Calculated properties

At the GGA-PBEsol level, CrFe3S6 (space group R-3) shows a formation energy from the elements of -0.6 eV atom⁻¹.

At the mBEEF level, intermetallic Ru₃AgCu₂ (space group P3m1, no. 156) (remark: doubtful: it includes the strain energy of another functional's geometry) shows a formation energy from the elements of 0.3 eV atom⁻¹.

According to PET-OMat-S (machine-learned potential), the cobalt rhodium arsenide CoRhAs₂ (space group Pmc2₁, no. 26) has a formation energy from the elements of -0.4 eV atom⁻¹.

At the BLYP level, the calcium hafnium oxide Ca₂HfO₄ (space group I4/mmm, no. 139) shows a formation energy from the elements of -3.4 eV atom⁻¹.

According to PET-MAD-S 1.6 (machine-learned potential), Au₂PSe (space group R3̄m, no. 166) has a formation energy from the elements of 0.2 eV atom⁻¹.

According to MS0, CaZn7O8 (space group P3m1) (remark: doubtful: it includes the strain energy of another functional's geometry) has a formation energy from the elements of -1.7 eV atom⁻¹.

At the optB88-vdW level, In₅SbSe₉ (space group P31m, no. 157) (remark: doubtful: it includes the strain energy of another functional's geometry) shows a formation energy from the elements of -0.5 eV atom⁻¹.

According to GGA-PBEsol, BeCdZn2TeSe3 (space group Pm) has a formation energy from the elements of -0.5 eV atom⁻¹.